Computed values

Formula  Space group  Case  Method  Remark  Result
clean Co(0001)  -  Al atom (bonded to 3 Cl, and to Co of the surface) of intact adsorbed AlCl3, coverage = 1.19/nm2  r2SCAN on r2SCAN+rVV10 geometries  at best metastable, as a reacted form is lower  Al Bader charge (ground state) 2.26 e; Bader atomic charge q(Al) in the core-hole final state, hole charge counted 1.73 e; gain in QTAIM electron population of the adsorbate due to the core hole (exaggerates the charge transfer) 1.26
wurtzite AlN  P6_3mc  complex of a beryllium substitutional on aluminum and a vacancy on the nitrogen sublattice, charge +2, atom: Al with 4 N at 1.82 to 2.22 Å, 2.6 Å from the defect  r2SCAN  -  net Bader charge on Al in the ground state 2.37 e; shift in the QTAIM atomic charge of Al from its value in the defect-free crystal -0.03 e
orthorhombic Hf0.5Zr0.5O2 capacitor with TiN(111) electrodes  -  added Al atom (bonded to 3 O at 1.83 to 1.92 Å and 1 Ti at 2.88 Å; 2.8 Å into the orthorhombic Hf0.5Zr0.5O2 from the electrode's outer plane that the polarization points towards) at Al on Zr's site (2.8 Å into the orthorhombic Hf0.5Zr0.5O2 from the electrode's outer plane that the polarization points towards) in a stack  r2SCAN  one small model of the interface; the stack's own moments are left out  Al Bader charge (ground state) 1.58 e; screening charge (electrons gained) on the core-hole atom in bands within roughly 1 eV of E_F 0.05
amorphous Al2O3 surface at a coverage of 7.2 OH per nm²  -  surface Al atom (bonded to 3 O, and to O of the adsorbate; 1.5 Å below the adsorbate-free surface's top heavy atom) beside intact adsorbed Ti(OiPr)4, coverage = 0.45/nm2  r2SCAN on r2SCAN+rVV10 geometries  one small patch, and a learned potential made the glass; the surface is metastable, as it has a lower form; a bond of the surface opens  Al Bader charge (ground state) 2.48 e; Bader atomic charge q(Al) in the core-hole final state, hole charge counted 2.92 e
(OH + H)/Si(100)-(2×1) (one pair per dimer, all OH on one side of the row)  -  Al atom (bonded to C and 2 Cl, and to O of the surface) of intact adsorbed AlMeCl2, coverage = 0.85/nm2  r2SCAN on r2SCAN+rVV10 geometries  the surface is metastable, as it has a lower form  Al Bader charge (ground state) 2.37 e; Bader atomic charge q(Al) in the core-hole final state, hole charge counted 2.55 e; gain in QTAIM electron population of the adsorbate due to the core hole (exaggerates the charge transfer) 0.16
pristine TiN(100)  -  Al atom (bonded to C and 2 Cl, and to N of the surface) of intact adsorbed AlMeCl2, coverage = 0.86/nm2  r2SCAN on r2SCAN+rVV10 geometries  -  Al Bader charge (ground state) 2.34 e; Bader atomic charge q(Al) in the core-hole final state, hole charge counted 2.40 e; gain in QTAIM electron population of the adsorbate due to the core hole (exaggerates the charge transfer) 0.55
4H-SiC  -  complex of an aluminum substitutional on silicon and a boron substitutional on silicon, 4H polytype, charge 0, on the Si site with 4 C at 1.88 to 1.89 Å and the Si site with 4 C at 1.89 to 1.90 Å, atom: Al with 4 C at 1.97 to 2.05 Å, part of the defect  r2SCAN  -  net Bader charge on Al in the ground state 2.29 e
cubic Y2O3  Ia-3  Al on Y's site next to Hf on Y's site, charge +1, on the Y site with 6 O at 2.25 to 2.33 Å and the Y site with 6 O at 2.28 Å, atom: Al with 4 O at 1.81 to 1.91 Å, part of the defect  r2SCAN  -  net Bader charge on Al in the ground state 2.47 e
pristine NiSi(010) in the Pnma setting with b as the smallest lattice parameter  -  Al atom (bonded to 2 C, and to Si of the surface) of intact adsorbed AlHMe2, coverage = 0.89/nm2  r2SCAN on r2SCAN+rVV10 geometries  the thin slab distorts; the surface is metastable, as it has a lower form; partly dissociated, with a bond stretched by over 18%; at best metastable, as a reacted form is lower  Al Bader charge (ground state) 2.15 e; Bader atomic charge q(Al) in the core-hole final state, hole charge counted 1.46 e; gain in QTAIM electron population of the adsorbate due to the core hole (exaggerates the charge transfer) 1.31
an extra Al atom in amorphous GeS2  -  charge +3, mean over cells' lowest sites  r2SCAN  a learned potential made the glass; charge or spin leaves the guest in some cells; the guest binds to a flaw of the glass in some cells  Bader charge of Al 2.35 e; total magnetic moment 0.0 μ_B
NbSi2  P6222  Al migration by the vacancy mechanism, on Si's site, paired with a vacancy of Si  r2SCAN  -  Bader atomic charge of aluminum in the transition-state configuration 1.27 e; μ(Al) at the transition state 0 μ_B; relaxation volume ΔV_rel at the transition state 3.9 Å³; shortest Al-Si interatomic distance at the saddle point 2.54 Å; shortest Al-Nb interatomic distance at the saddle point 2.65 Å
tetragonal SrTiO3  -  complex of an aluminum substitutional on titanium and a niobium substitutional on titanium, charge 0, atom: Al with 6 O at 1.92 to 1.93 Å, part of the defect  r2SCAN  -  net Bader charge on Al in the ground state 2.52 e
pristine p(2×2)-reconstructed Ge(100) with buckled dimers  -  Al atom (in CH3Al; bonded to C, and to 3 Ge of the surface) of the adsorbed product of the step AlMe2* → AlMe* + Me* (earlier: AlMe3 monomer dissociates at its bond to Me), coverage = 0.78/nm2  r2SCAN on r2SCAN+rVV10 geometries  the product may have lower forms  Al Bader charge (ground state) 1.85 e; Bader atomic charge q(Al) in the core-hole final state, hole charge counted 0.86 e; gain in QTAIM electron population of the adsorbate due to the core hole (exaggerates the charge transfer) 1.64
monoclinic ZrO2  P21/c  Al on Zr's site next to Ge on Zr's site, charge -1, atom: Al with 6 O at 1.88 to 2.23 Å, part of the defect  r2SCAN  -  net Bader charge on Al in the ground state 2.53 e
bare Al(111)  -  surface Al atom (bonded to 9 Al, and to Si of the adsorbate; 0.2 Å above the adsorbate-free surface's top heavy atom) beside intact adsorbed SiHCl3, coverage 0.91 per nm²  r2SCAN on r2SCAN+rVV10 geometries  partly dissociated, with a bond stretched by over 18%; at best metastable, as a reacted form is lower  Al Bader charge (ground state) 0.53 e; Bader atomic charge q(Al) in the core-hole final state, hole charge counted -1.00 e